DFT results

## orthorhombic Mg4HgSeTe4 [Imm2, no. 44]
MACE-MPA-0+D3(BJ) (machine-learned potential) results
volume: 32.2 Å³ per atom

## hexagonal CaSb [P-62m, no. 189], point defect Cd(Sb) (site 2 of 2), 1/18 substitution
DFT-r2SCAN results
remark: doubtful
substitution energy: 1.13 eV

## monoclinic Pt3Cu [C2/m, no. 12], neutral point defect N(i), Pt-rich environment, 36 atoms per supercell
r²SCAN+D3(BJ) results
formation energy: 2.57 eV

## trigonal La6AuAg2 [P-3m1, no. 164], (10-10) face, 9.4 Å thick
MS1 results
density of states within about 0.2 eV of the Fermi level: 1.254 states/eV per atom

## In3BAs2Sb2 [Cm], (010) surface, 4.2 Å film
DFT-PBEsol results
electron affinity: 3.87 eV

## tetragonal Y2Pt2Sn [P4/mbm, no. 127]
DFT-r2SCAN results
lattice constant a: 7.733 Å
lattice constant c: 3.668 Å
density: 10.40 g/cm³
mean distance to the nearest neighbour: 2.880 Å
shortest distance between two atoms: 2.825 Å

## tetragonal Y2AgCu4Ga3 [P-4m2, no. 115], neutral point defect V(Ga) (5-fold site), supercell of 30 atoms
DFT-r2SCAN results
mean outward shift of the defect site's first shell of neighbours: -0.560 Å
largest shift of a host atom: 1.770 Å

## tetragonal AgIn2PSe2 [I-4m2, no. 119], (100) face, 8.4 Å thick
MS1 results
electron affinity: 4.49 eV